First-principles data

With HSE06, we obtain for a (110) slab of alpha-MnMoO4-type VCrO4 (outermost layer O, subsurface O and Cr, from the bulk band edges) an electron affinity of 3.78 eV.
Calculations on a (101) slab of Al2GeTe in I-42d (outermost layer a half-occupied layer of Al, subsurface Te, from the bulk band edges) with HSE06 yield an electron affinity of 3.45 eV.